crystal	case	method	remark	dissociation energy D_0 [eV]
dissociation of gaseous HfHF₂⁺ into HfF₂ and H⁺	-	ωB97M-V//ωB97X-D3(BJ)	not checked against measurements; the spin-orbit correction may lower a closed shell slightly too much	8.69
unimolecular decomposition CrO₂Br⁻ → Br⁻ + CrO₂ in vacuum	-	ωB97M-V//ωB97X-D3(BJ)	not checked against measurements	3.23
reaction ZrCl₂(OH)₂⁺(g) → ZrCl₂(OH)(g) + OH⁺(g)	-	ωB97M-V//ωB97X-D3(BJ)	not checked against measurements	7.83
F⁻ + GeF₃(NH₃) dissociation channel of the weakly bound gas-phase adduct GeF₄(NH₃)⁻	-	ωB97M-V//ωB97X-D3(BJ)	not checked against measurements	3.01
the gas-phase dissociation MoCl(PMe3)⁺ → Mo(PMe3) + Cl⁺	-	ωB97M-V//ωB97X-D3(BJ)	not checked against measurements; a ground state's spin is unsure	11.62
dissociation of gaseous PdCl₂⁺ into PdCl and Cl⁺	-	ωB97M-V//ωB97X-D3(BJ)	not checked against measurements	4.45
the gas-phase dissociation GeH2(C2H4)⁻ (rearranged) → GeH2⁻ + C2H4	-	ωB97M-V//ωB97X-D3(BJ)	not checked against measurements	0.07
the gas-phase dissociation Ru(allyl)Br⁻ → Ru(allyl) + Br⁻	-	ωB97M-V//ωB97X-D3(BJ)	not checked against measurements	2.06
reaction TaCl₂(NH₂)⁺(g) → TaCl₂(g) + NH₂⁺(g)	-	ωB97M-V//ωB97X-D3(BJ)	not checked against measurements; a ground state's spin is unsure	8.67
the gas-phase dissociation RhCp(CO)(PF3)⁻ → Rh(CO)(PF3) + Cp⁻	-	ωB97M-V//ωB97X-D3(BJ)	not checked against measurements	2.71
gas-phase dissociation SnMe3(NMe2)⁻ → SnMe3 + NMe2⁻	-	ωB97M-V//ωB97X-D3(BJ)	not checked against measurements; the ion is at best metastable	1.76
gas-phase dissociation Rh(hfac)(C2H4)⁻ → Rh(C2H4)⁻ + hfac	hfac: hexafluoroacetylacetonato	ωB97M-V//ωB97X-D3(BJ)	not checked against measurements; spin-contaminated	5.22
gas-phase dissociation ReO3Me⁻ → ReO3⁻ + CH3	-	ωB97M-V//ωB97X-D3(BJ)	not checked against measurements	1.30
the gas-phase dissociation Ni(dmamp)⁺ → Ni + dmamp⁺ (rearranged)	dmamp: 1-dimethylamino-2-methyl-2-propoxo	ωB97M-V//ωB97X-D3(BJ)	not checked against measurements; the double hybrid and the other functionals disagree	2.02
the gas-phase dissociation AsH2Ph⁺ → AsHPh + H⁺	-	ωB97M-V//ωB97X-D3(BJ)	not checked against measurements	7.93
gas-phase dissociation BMe3(PH3)⁻ (in loosely held pieces) → BMe2(PH3) + CH3⁻	-	ωB97M-V//ωB97X-D3(BJ)	not checked against measurements; the ion is at best metastable; a dipole-bound anion wouldn't show in this basis	3.48